Compound & Symmetry & Case & Theory & Result \\
\hline
HfSe$_2$S & #11 & - & r2SCAN & ρ$_{calc}$ 6.60 g/cc; ΔE vs. competing phases 6 meV/atom; cohesive energy 4.85 eV per atom \\
SnLi$_2$Te$_3$ & #9 & - & r2SCAN & magnetic moment per atom 0.00 Bohr magnetons per atom \\
BaSbF5 & Pbcm & (010) surface & r2SCAN & ionization energy 7.03 eV \\
ZnGeAsP & #24 & (121) surface & r2SCAN & surface energy 0.86 J/m2 \\
chalcopyrite CdSiSb$_2$ & - & - & HSE06+D3 & theoretical band gap 1.22 eV \\
P & #12 & (100) surface & r2SCAN+D4 & surface energy 0.11 J/m2 \\
CoTaSi & #62 & - & r2SCAN & ρ$_{calc}$ 11.38 g/cc; ΔE vs. competing phases -119 meV/atom; cohesive energy 6.46 eV per atom; DOS at E$_F$ 0.22 per eV per atom \\
In$_7$Ni$_2$La$_3$ & #65 & - & r2SCAN & magnetic moment per atom 0.00 Bohr magnetons per atom \\
lacunar spinel GeV$_4$S$_8$ & - & - & HSEsol & formation energy per atom -1.13 eV per atom \\
LaAsTe & #62 & - & HSE06 & theoretical band gap 0.45 eV \\
Al$_4$CoGd & #51 & - & r2SCAN & theoretical band gap 0.00 eV \\
Te$_2$O$_5$ & #4 & - & HSE06 & theoretical band gap 3.17 eV \\